Simulation summary

Formula  Symmetry  System  Functional  Remark  Result  measured
ordered SnPtS3.5Se0.5  Cm  -3% [100] uniaxial strain  SevenNet-l3i5+D3(BJ) (machine-learned potential)  -  E_strained − E_unstrained 1.748 meV atom⁻¹; σ_uniaxial (tensile > 0) -0.929 GPa  -
MoReTe4  P-6m2  -  vdW-DF-cx  doubtful: it includes the strain energy of another functional's geometry  heat of formation 0.09 eV per atom  -
ordered Hf0.75Zr0.25S1.5Se0.5  Cm  -  PBE+D3(BJ)  -  harmonic average of the effective mass of holes over crystal directions 0.265 m_0  -
CNRuTa  P3m1  -  TPSS  doubtful: it includes the strain energy of another functional's geometry  heat of formation -0.09 eV per atom  -
Ag2BrCl4Hg3  R3m  -  DFT-PBE  -  D(E) averaged from about 0.2 eV below to about 0.2 eV above E_F 0.632 states/eV per atom  -
titanium orthosilicate (TiSiO4)  Cmmm  -2.25% biaxial strain in (010), no Poisson relaxation  DFT-PBE  without LO-TO splitting  highest Γ-point phonon frequency 882 cm-1  -
Br4SnSr  P4/nmm  at a pressure of 1 GPa  rVV10  -  harmonic average of the effective mass of holes over crystal directions 0.974 m_0  -
B4Ir6LaLu  P6/mmm  +1.5% [0001] uniaxial strain  DFT-PBE  -  computed E_g 0.00 eV  -
YScIn2O6  R3  -  DFT-PBEsol  -  harmonic average of the effective mass of holes over crystal directions 1.523 m_0  -
B1 indium monoantimonide  -  -  DFT-r2SCAN  -  bulk modulus B 55 GPa  InSb (F-43m): bulk modulus = 46.9 GPa (298 K, adiabatic)
ordered Ba0.5Sr0.5Hf0.5Ti0.5O3  P4/nmm  -  DFT-PBEsol  -  lowest zone-centre optic mode frequency (negative when imaginary) -231.7 cm-1  -
zinc tungsten oxide (ZnWO4)  P2/c  biaxially strained by -0.5% in the (001) plane  HSE06@PBE  -  computed E_g 4.69 eV  -
TaV5CN5  P3m1  -  DFT (LDA)  doubtful: it includes the strain energy of another functional's geometry  heat of formation -1.20 eV per atom  -
HfLaLiO6Ti  F-43m  at a pressure of 2.5 GPa  DFT-PBE  -  V/N 12.5 Å^3/atom  -
ordered Hf0.25Zr0.25Ti0.5S2  Pm  -  DFT-PBE  -  average electron effective mass 0.48 m_0  -
Y2InGaSe6  P-6m2  at 4 GPa  DFT-PBEsol  -  V/N 25.4 Å^3/atom  -
La3Re2O10  C2/m  -2.25% biaxial strain in the (001) plane  LAK  -  computed E_g 0.39 eV  -
WMoS2Te2  -  sheet, +3% biaxial strain in its plane  HSE06@PBE  -  computed E_g 1.31 eV  -
Se4TaV  Cmmm  -  CHGNet 0.3.0 (machine-learned potential)  -  V/N 22.9 Å^3/atom  -
IrPt3Si4  Pm  -  SevenNet-l3i5 (machine-learned potential)  -  V/N 15.2 Å^3/atom  -
BiLi2NbO6  R3  -  revPBE  -  average electron effective mass 1.03 m_0  -
AsCuK2  Cmcm  at a pressure of 4.5 GPa  optB88-vdW  -  V/N 24.1 Å^3/atom  -
FeGe4Mn  I422  biaxially strained by -2% in the (100) plane  DFT-PBEsol  -  V/N 13.5 Å^3/atom  -
AsClMg2  R3m  +3% biaxial strain in (0001), no Poisson relaxation  DFT-HSE06  -  computed minimum direct energy gap 0.651 eV  -